{"compound": "Sc6IrAs2(10-10) surface", "space_group": "P-62m, No. 189", "system": "film thickness 6.3 Å", "method": "HSE06", "workfunction [eV]": 3.12}
{"compound": "Sc3Zr(0001) surface", "space_group": "P63/mmc, No. 194", "system": "film thickness 5.1 Å", "method": "TM", "workfunction [eV]": 3.80}
{"compound": "Ti2Nb", "space_group": "I4/mmm", "system": "(001) surface, 8.7 Å film", "method": "HSE06", "workfunction [eV]": 3.37}
{"compound": "Sb2CrS6", "space_group": "C2/m, No. 12", "system": "atomically thin sheet, thickness of 2 layers", "method": "LDA", "workfunction [eV]": 5.61}
{"compound": "CaScAu4", "space_group": "P4/mmm", "system": "(101) surface, 13.3 Å film", "method": "r2SCAN+rVV10+SOC", "workfunction [eV]": 4.36}
{"compound": "ordered Mg0.8Zn0.2In(001) surface", "space_group": "P-1, No. 2", "system": "film thickness 13.5 Å", "method": "r2SCAN", "workfunction [eV]": 3.91}
{"compound": "Ti6CuGa2(10-10) surface", "space_group": "P-62m, No. 189", "system": "film thickness 12.6 Å", "method": "HSE06", "workfunction [eV]": 4.03}
{"compound": "Co2Ag3Cu(11-20) surface", "space_group": "P3m1, No. 156", "system": "film thickness 8.1 Å", "method": "r2SCAN", "workfunction [eV]": 4.18}
{"compound": "NiCuAl(110) surface", "space_group": "I4mm, No. 107", "system": "film thickness 10.3 Å", "method": "PBEsol", "workfunction [eV]": 4.86}
{"compound": "HfTiCu3(100) surface", "space_group": "P4/nmm, No. 129", "system": "film thickness 9.5 Å", "method": "LDA", "workfunction [eV]": 3.68}
{"compound": "Sc6PtSe2(10-10) surface", "space_group": "P-62m, No. 189", "system": "film thickness 12.9 Å", "method": "r2SCAN+SOC", "workfunction [eV]": 3.30}
{"compound": "Y3AgZn2(110) surface", "space_group": "P4/mmm, No. 123", "system": "film thickness 5.0 Å", "method": "WC", "workfunction [eV]": 2.53}
{"compound": "Ta4FeRh", "system": "(101) slab, approx. thickness 8 Å, Ru instead of the outermost Fe", "method": "SG4", "workfunction [eV]": 4.40}
{"compound": "Ni4GeSi3", "space_group": "Pmn21", "system": "(010) surface, 10.4 Å film", "method": "HSE06", "workfunction [eV]": 4.86}
{"compound": "tantalum ditelluride", "space_group": "P-6m2, No. 187", "system": "atomically thin sheet, 1L", "method": "rVV10", "workfunction [eV]": 5.02}
{"compound": "MgLa2(001) surface", "space_group": "Cmcm, No. 63", "system": "film thickness 11.4 Å", "method": "r2SCAN", "remark": "doubtful: the cells may differ in a second way, such as a distortion that only some of them made, so their differences needn't come from the stated change", "workfunction [eV]": 3.16}
{"compound": "CoMnS3(010) surface", "space_group": "P21/m, No. 11", "system": "film thickness 9.8 Å", "method": "LDA", "remark": "doubtful", "workfunction [eV]": 5.33}
{"compound": "YRh2B2C", "system": "(100) film, about 8 Å thick, with Pd for the outermost Rh", "method": "PBEsol", "workfunction [eV]": 4.25}
{"compound": "IrRh2In4", "system": "(10-11) slab, about 8 Å thick, orientation given in the ordered crystal's axes, with gallium in place of the outermost indium", "method": "HSE06", "workfunction [eV]": 4.28}
{"compound": "InSbSe3", "system": "Ti substituting for In in a sheet, 1 in 4", "method": "TPSS", "workfunction [eV]": 4.86}
{"compound": "NbPd2(100) surface", "space_group": "I4/mmm, No. 139", "system": "film thickness 10.0 Å", "method": "mBEEF", "workfunction [eV]": 4.28}
{"compound": "CaRu2Ga3(110) surface", "space_group": "Cmcm, No. 63", "system": "film thickness 18.1 Å", "method": "r2SCAN+SOC", "workfunction [eV]": 3.84}
{"compound": "MgLaPd2Ge2(10-10) surface", "space_group": "P-3m1, No. 164", "system": "film thickness 3.7 Å", "method": "HSE06", "workfunction [eV]": 4.20}
{"compound": "AgIn5", "system": "(110) slab, approx. thickness 9 Å, Zn instead of the outermost In", "method": "vdW-DF2", "workfunction [eV]": 3.78}
{"compound": "Mg2AuAg", "space_group": "Fm-3m", "system": "(110) surface, 4.6 Å film", "method": "HSE06", "workfunction [eV]": 3.76}
{"compound": "Ta2Mo(100) surface", "space_group": "C2/m, No. 12", "system": "film thickness 16.0 Å", "method": "r2SCAN", "workfunction [eV]": 3.91}
{"compound": "MoAl2(001) surface", "space_group": "Cmcm, No. 63", "system": "film thickness 11.0 Å", "method": "HSE06", "workfunction [eV]": 4.13}
{"compound": "Sc2N", "space_group": "P63mc", "system": "(11-20) surface, 9.6 Å film", "method": "r2SCAN+D3(BJ)", "workfunction [eV]": 3.12}
{"compound": "Sc2SiTe(10-10) surface", "space_group": "R-3m, No. 166", "system": "film thickness 4.5 Å", "method": "PBEsol", "workfunction [eV]": 3.89}
{"compound": "Ta2W3S8Se2", "space_group": "Cm, No. 8", "system": "atomically thin sheet, thickness of 2 layers", "method": "rVV10", "workfunction [eV]": 5.62}
{"compound": "MoNi2(11-20) surface", "space_group": "P6/mmm, No. 191", "system": "film thickness 10.1 Å", "method": "HSE06", "workfunction [eV]": 4.79}
{"compound": "YRh3P(100) surface", "space_group": "I4mm, No. 107", "system": "film thickness 5.9 Å", "method": "PBEsol", "workfunction [eV]": 4.31}